DFT results

When (111) cleavage through a layer of interstitial H in Cu (space group #225) (2 H per primitive in-plane unit cell (planar density 36.17 × 10¹⁴ cm⁻²), electrically neutral cell, fracture plane between layers originally 2.06 Å apart) is calculated with r²SCAN (remark: the guests by themselves already part the crystal), the unrelaxed E$_{sep}$ (opening δ = 0.25 Å) is -0.008 J/m², the unrelaxed E$_{sep}$ (opening δ = 0.45 Å) is 0.003 J/m², the unrelaxed E$_{sep}$ (opening δ = 0.65 Å) is 0.020 J/m², the unrelaxed E$_{sep}$ (opening δ = 0.9 Å) is 0.040 J/m², the unrelaxed E$_{sep}$ (opening δ = 1.4 Å) is 0.074 J/m² and the unrelaxed E$_{sep}$ (opening δ = 2.2 Å) is 0.097 J/m².

We ran RPBE on r²SCAN+rVV10 geometries on a short-circuited V(001)/PbTiO$_3$(001)/V(001) capacitor with a tetragonal P4mm film (monodomain ferroelectric of 17 cation planes with PbO terminations, bcc vanadium epitaxially strained to it, atomically sharp interfaces) (remark: not checked against measurements; the electrode is strained by up to 7.9%; carriers spilled into the film in r2SCAN+rVV10, so barriers and fields reflect a pinned band edge, not the interface) and found that its out-of-plane electric field E$_{film}$ (negative if opposed to the polarization P) is 0.1 MV/cm.

We ran ωB97X-D3(BJ) on gaseous GaH2(OH)⁺ (doublet, cation of: dihydrido(hydroxo)gallium) and found that its zero-point energy is 0.661 eV, its harmonic frequency of the softest vibrational mode is 230 cm-1 and its maximum harmonic wavenumber ν̃_max is 3642 cm-1.

We ran HSE06 ΔSCF on r²SCAN geometries on the O atom (of those within 4 Å) whose 1s level changes most at interstitial H (charge -1) in low-density amorphous structure of InGaZnO$_4$ at 5.24 grams per cubic centimetre (remark: not checked against measurements; a learned potential made the glass; some sites aren't minima in HSE06; some sites include a lasting rearrangement of the glass; most sites probably have a lower form) and found that its site-to-site variation (1σ) in the O 1s core-level shift across 32 sites is 0.46 eV.

When the gas-phase ion-pair formation e⁻ + Si(nBu)Cl3 → SiCl3⁻ + nBu⁺ (rearranged) + e⁻ is calculated with PBE0-D3(BJ)//ωB97X-D3(BJ) (remark: not checked against measurements), the thermodynamic threshold (T = 0 K) is 7.99 eV.

We ran r²SCAN + T-matrix on an In-on-C substitution in 4H-SiC (space group #186) (4H, hexagonal C site, charge state -1) (remark: not checked against measurements; the defect's scattering is probably a little low; a weak resonance can come from the cell's size) and found that its resonance frequency for phonon scattering is 3.7 THz.

We ran r²SCAN on a W-on-Zr substitution in baddeleyite (ZrO$_2$) (q = +2) and found that its q$_{Bader}$(O) averaged over 2 atoms 1.9 Å from the defect center is -1.16 e, its q$_{Bader}$(O) averaged over 3 atoms 2.0 Å from the defect center is -1.25 e, its q$_{Bader}$(O) averaged over 2 atoms 2.2 Å from the defect center is -1.31 e, its Bader atomic charge at a single Zr site (distance to defect centre: 3.4 Å) is 2.67 e, its q$_{Bader}$(Zr) averaged over 5 atoms 3.5 Å from the defect center is 2.67 e and its Bader atomic charge at a single Zr site (distance to defect centre: 3.6 Å) is 2.67 e.

When gaseous Ga(PEt3)Cl3 (from the crystal with space group P21/c, 4 formula units per primitive cell) is calculated with rev-vdW-DF2, the net dipole moment is 8.68 D, the mean r(Ga–Cl) is 2.185 Å and the mean r(Ga–P) is 2.391 Å.

We ran r²SCAN on an O atom (bonded to 2 In, 1 Ga and 1 Zn; 3.46 Å from the defect) at an O vacancy (charge +2; the missing O was bonded to 1 In, 1 Ga and 1 Zn; nearest metals Ga at 2.1 Å, Zn at 2.1 Å, In at 2.3 Å, In at 3.7 Å and In at 3.8 Å) in amorphous In-Ga-Zn-O (In:Ga:Zn = 2:1:1) (remark: not checked against measurements; a learned potential made the glass; without the cell's charged background, about 0.2 eV higher per unit of positive charge; with the core hole its sign may differ) and found that its initial-state O 1s core-level shift (CLS) from the mean O binding energy in the defect-free film is 0.07 eV and its initial-state ΔBE(O 1s) vs. the same atom without the defect is 0.30 eV.

When the Sn–vacancy complex ($\mathrm{Sn_{Si}}$–$\mathrm{Va_{O}}$) in alpha-quartz SiO$_2$ (space group #154) (charge -1, spin 1/2, about C1 symmetry, nucleus: O with 2 Si at 1.61 to 1.63 Å, 3.76 Å from the atom with the most spin) is calculated with HSE, the ¹⁷O isotropic hyperfine coupling constant is -54.6 MHz, the anisotropic part b of the ¹⁷O hyperfine interaction (A∥ = a$_{iso}$ + 2b) is -8.69 MHz, the eQV_zz/h at the ¹⁷O nucleus is -4.76 MHz, the η$_{EFG}$ is 0.38, the local spin population from Voronoi analysis is 0.056 electrons and the PAW-sphere s spin population of the atom is 0.006 electrons.

When the gas-phase ion-pair formation e⁻ + LaCp → La⁺ + Cp⁻ + e⁻ is calculated with B2GP-PLYP-D3(BJ)//ωB97X-D3(BJ) (remark: not checked against measurements; a ground state's spin is unsure; an atom's spin-orbit lowering may be too small), the thermodynamic threshold (T = 0 K) is 8.04 eV.

We ran CCSD(T)//ωB97X-D3(BJ) on the gas-phase ion-pair formation e⁻ + TeCl(NEtMe) → Te(NEtMe)⁺ + Cl⁻ + e⁻ (remark: not checked against measurements; a ground state's spin is unsure) and found that its thermodynamic threshold (T = 0 K) is 6.47 eV.

We ran transition-state theory on r²SCAN+rVV10 on the reaction HfCl4 → HfCl3* + Cl* on amorphous Al2O3 with 7.2 OH per nm² (1.11 nm² cell, gas at 10 Pa) (remark: this method missed its lab check on sticking probabilities; includes a surface proton's move; one patch of a glass that a learned potential made; other bonds change too; the slab has a lower form) and found that its lg(A/s⁻¹) for the forward reaction of the adsorbed reactant, T = 250 °C is 12.7 and its log10 of the first-order rate constant for reaction of the adsorbed species, in s⁻¹, at 250 °C is 11.0.

When the reaction O-H* + Ru(tmm)(CO)3 → O-Ru(CO)3(tmm·H)* (Ru(tmm)(CO)3 = tricarbonyl(trimethylenemethane)ruthenium) at a full inhibitor layer of trimethoxy(propyl)silane (bound by Si(nPr)(OMe)3 + H* → SiC5H13O2* + CH4O; 1.6 per nm²) on OH-terminated amorphous Ta$_2$O$_5$ (4.7 OH nm⁻²) (1.27 nm² surface unit cell, gas-phase pressure of 10 Pa) is calculated with transition-state theory on HSE06-D3(BJ)//r²SCAN+rVV10 (remark: not checked against measurements; a higher saddle may lie on the way; an unconfirmed saddle; one patch of a glass that a learned potential made; the slab has a lower form; with estimated vibrations), the activation energy of the reaction from the adsorbed state, from the local Arrhenius slope at 250 °C is 1.51 eV, the log10 of the first-order rate constant for reaction of the adsorbed species, in s⁻¹, at 250 °C is -1.3, the log10 k$_r$ (reverse reaction, k$_r$ in s⁻¹) at 250 °C is 0.5 and the log10(r$_{fwd}$ / s⁻¹) per site at 250 °C, reverse reaction neglected is -8.6.

We ran r²SCAN+rVV10 on one Pb atom on free-standing pristine monolayer 1T-HfS2 (where it lands) (remark: this method missed its lab check) and found that its out-of-plane distance from the centre plane of the sheet is 3.35 Å.

When the (110) surface of fluorite AuAl$_2$ with one C adatom per cell (surface unit cell of area 153 Å²) is calculated with PBEsol + Boltzmann transport (remark: the same calculation in r2SCAN missed its lab check on pure metals; the bare face reconstructs in this cell), the complement of the specularity parameter, 1 - p (0 for specular scattering) is 0.767, the excess resistivity × film thickness per surface, thick-film limit, mean over current directions is 13.48 μΩ cm nm, the Δρ·d per surface, thick-film limit, I ∥ [1$\bar{1}$0] is 13.91 μΩ cm nm, the Δρ·d per surface, thick-film limit, I ∥ [001] is 13.07 μΩ cm nm, the per-defect diffuse scattering cross section is 73.5 Å² and the resistivity-thickness product increment from surface defects, per unit areal density (1 nm⁻²), referenced to the clean surface is 12.91 μΩ cm nm.